We ran r2SCAN on the recoil ejection of SiCl3 from the surface of Si0.5Ge0.5(100)-(2×1), with one H on each dimer atom, then modified (added HCl: 4.9 per nm²) (kick along the outward normal to the group SiCl3 as a whole, which has 1 Si-Ge bond to the surface and whose Si lies 1.18 Å below the highest atom, 1.22 nm² cell at 0 K) and found that its length of its Si-Ge bond to the surface (before the kick) is 2.38 Å, its mean Si-Cl bond length within the group (before the kick) is 2.04 Å and its total Bader charge of the group (before the kick) is -0.04 e.